First-principles data

r2SCAN+rVV10 run on α-AlF3(01-12) at its sixfold site, top Al atom (originally bonded to 6 F) carrying 2 dmae (the surface has 2 F fewer; dmae = 2-dimethylaminoethoxide), 1.92 nm² cell (remark: crowded by its periodic images) finished: atoms-in-molecules (AIM) Bader charge of Al = 2.64 e, total Bader charge of the ligands = -1.58 e, outward relaxation of the Al atom = -0.07 Å, shortest surface bond of the Al atom = 1.85 Å, number of bonds anchoring the aluminum atom to the surface that remain = 4
r2SCAN+rVV10 run on (0001) surface of fluorinated α-Al₂O₃, 15.3 F atoms/nm², top Al atom (originally bonded to 3 O and 3 F) carrying 3 hfac (the surface has 3 F fewer), 1.37 nm² cell finished: atoms-in-molecules (AIM) Bader charge of Al = 2.62 e, total Bader charge of the ligands = -2.63 e, outward relaxation of the Al atom = 5.29 Å, number of bonds anchoring the aluminum atom to the surface that remain = 0.0
r2SCAN+rVV10 run on amorphous form of AlOF, top Al atom (originally bonded to 4 F and 2 O) carrying 1 acac (the surface has 1 F fewer), in a rebuilt form of the surface, 1.39 nm² cell (remark: one site of one small amorphous model) finished: atoms-in-molecules (AIM) Bader charge of Al = 2.62 e, total Bader charge of the ligands = -0.84 e, outward relaxation of the Al atom = -0.02 Å, shortest surface bond of the Al atom = 1.80 Å, number of bonds anchoring the aluminum atom to the surface that remain = 4
PBEsol run on Al_Ti substitution in the TiN(001)/amorphous HfO₂/TiN(001) sandwich, in the electrode's outer plane at interface 1, at a site bonded to 5 N + 1 O, 8.6×10¹³ per cm² (remark: one site in one model) finished: atoms-in-molecules (AIM) net charge on the aluminum atom = 2.48 e